Task: estimate the MACE-MPA-0 (machine-learned potential) result for CaLaZn3In in P3m1.
Answer: isotropic shear modulus μ (Hill approximation) 28.39 GPa, VRH-averaged elastic modulus E 69.70 GPa, stiffness matrix element C11 97.78 GPa, stiffness matrix element C12 30.74 GPa, stiffness matrix element C13 23.32 GPa and stiffness matrix element C33 52.91 GPa

Task: estimate the PET-OMat-S (machine-learned potential) result for Cu3Y2Si in R-3m, #166.
Answer: isotropic shear modulus μ (Hill approximation) 40.13 GPa, VRH-averaged elastic modulus E 104.8 GPa, stiffness matrix element C11 152.2 GPa, stiffness matrix element C12 64.78 GPa, stiffness matrix element C13 60.08 GPa and stiffness matrix element C33 137.8 GPa

Task: estimate the PET-MAD-S 1.6 (machine-learned potential) result for Al6GaN3As4 in R3m, #160.
Answer: isotropic shear modulus μ (Hill approximation) 48.65 GPa, VRH-averaged elastic modulus E 125.0 GPa, stiffness matrix element C11 149.9 GPa, stiffness matrix element C12 58.42 GPa, stiffness matrix element C13 59.15 GPa and stiffness matrix element C33 231.4 GPa

Task: estimate the optB88-vdW result for CdSrRb2Cl6 in Fm-3m, #225.
Answer: isotropic shear modulus μ (Hill approximation) 11.18 GPa, VRH-averaged elastic modulus E 29.69 GPa, stiffness matrix element C11 58.82 GPa, stiffness matrix element C12 13.64 GPa and stiffness matrix element C44 6.69 GPa

Task: estimate the PET-OMat-S (machine-learned potential) result for SnAl6ZnN8 in P-42m, #111.
Answer: isotropic shear modulus μ (Hill approximation) 105.5 GPa, VRH-averaged elastic modulus E 263.4 GPa, stiffness matrix element C11 264.9 GPa, stiffness matrix element C12 130.3 GPa, stiffness matrix element C13 131.7 GPa and stiffness matrix element C33 252.9 GPa

Task: estimate the PBEsol result for ordered Cd0.6Hg0.4S0.6Se0.4 in R3m, #160.
Answer: isotropic shear modulus μ (Hill approximation) 15.74 GPa, VRH-averaged elastic modulus E 43.22 GPa, stiffness matrix element C11 83.08 GPa, stiffness matrix element C12 46.08 GPa, stiffness matrix element C13 41.23 GPa and stiffness matrix element C33 88.58 GPa

Q: What does MACE-MPA-0 (machine-learned potential) give for HfMg6O8 in Fm-3m, #225?
A: The isotropic shear modulus μ (Hill approximation) is 84.64 GPa, the VRH-averaged elastic modulus E is 207.1 GPa, the stiffness matrix element C11 is 202.6 GPa, the stiffness matrix element C12 is 86.01 GPa, the stiffness matrix element C44 is 108.7 GPa and the VRH Poisson's ratio is 0.224.

Q: What does SevenNet-l3i5 (machine-learned potential) give for MoNbW2 in P-1, #2?
A: The isotropic shear modulus μ (Hill approximation) is 63.89 GPa, the VRH-averaged elastic modulus E is 177.1 GPa, the maximum zone-centre vibrational frequency of the computational cell is 215.2 1/cm, the ΔE_mix vs. P21/m WMo and P21/m WNb is -2.203 meV/atom, the VRH Poisson's ratio is 0.386 and the longitudinal acoustic velocity (polycrystalline average) is 4.956 km/s.

Task: estimate the MACE-MPA-0 (machine-learned potential) result for Ta2AgLiO6 in R3, #146.
Answer: isotropic shear modulus μ (Hill approximation) 64.77 GPa, VRH-averaged elastic modulus E 163.0 GPa, maximum zone-centre vibrational frequency of the computational cell 889.2 1/cm, ΔE_mix vs. R3c LiTaO3 and R3c AgTaO3 15.24 meV/atom, VRH Poisson's ratio 0.258 and longitudinal acoustic velocity (polycrystalline average) 4.991 km/s

Task: estimate the Stillinger-Weber (force field) result for Zn5Cd2Te7 in R3m, #160.
Answer: isotropic shear modulus μ (Hill approximation) 20.56 GPa, VRH-averaged elastic modulus E 54.25 GPa, stiffness matrix element C11 84.09 GPa, stiffness matrix element C12 38.33 GPa, stiffness matrix element C13 32.56 GPa and stiffness matrix element C33 76.16 GPa

Task: estimate the SevenNet-l3i5 (machine-learned potential) result for Cs2SbOF5 in I4mm, #107.
Answer: isotropic shear modulus μ (Hill approximation) 4.98 GPa, VRH-averaged elastic modulus E 13.18 GPa, stiffness matrix element C11 18.23 GPa, stiffness matrix element C12 9.76 GPa, stiffness matrix element C13 9.39 GPa and stiffness matrix element C33 18.71 GPa

Q: What does PET-OMat-S (machine-learned potential) give for ZrCuGe in I4/mmm, #139?
A: The isotropic shear modulus μ (Hill approximation) is 71.03 GPa, the VRH-averaged elastic modulus E is 179.5 GPa, the stiffness matrix element C11 is 201.7 GPa, the stiffness matrix element C12 is 105.0 GPa, the stiffness matrix element C13 is 70.80 GPa and the stiffness matrix element C33 is 240.3 GPa.

Q: What does MACE-MPA-0 (machine-learned potential) give for InTi3N in Cmmm, #65?
A: The isotropic shear modulus μ (Hill approximation) is 53.62 GPa, the VRH-averaged elastic modulus E is 139.1 GPa, the VRH Poisson's ratio is 0.297, the longitudinal acoustic velocity (polycrystalline average) is 5.667 km/s, the speed of sound (shear waves, polycrystal) is 3.043 km/s and the Debye temperature from elastic constants is 404.6 K.

Task: estimate the EAM (force field) result for AgMo4 in I4/m, #87.
Answer: isotropic shear modulus μ (Hill approximation) 98.92 GPa, VRH-averaged elastic modulus E 253.2 GPa, stiffness matrix element C11 315.6 GPa, stiffness matrix element C12 119.1 GPa, stiffness matrix element C13 128.3 GPa and stiffness matrix element C33 343.1 GPa

Q: What does rVV10 give for As5P3 in P1, #1?
A: The isotropic shear modulus μ (Hill approximation) is 15.85 GPa, the VRH-averaged elastic modulus E is 40.81 GPa, the maximum zone-centre vibrational frequency of the computational cell is 341.2 1/cm, the ΔH_mix from the Cmce end members P and As is 35.46 meV/atom and the VRH Poisson's ratio is 0.287.

Task: estimate the PBEsol result for zincblende Si0.5Ge0.5 in F-43m, #216.
Answer: isotropic shear modulus μ (Hill approximation) 57.32 GPa, VRH-averaged elastic modulus E 139.1 GPa, stiffness matrix element C11 138.1 GPa, stiffness matrix element C12 52.46 GPa and stiffness matrix element C44 69.67 GPa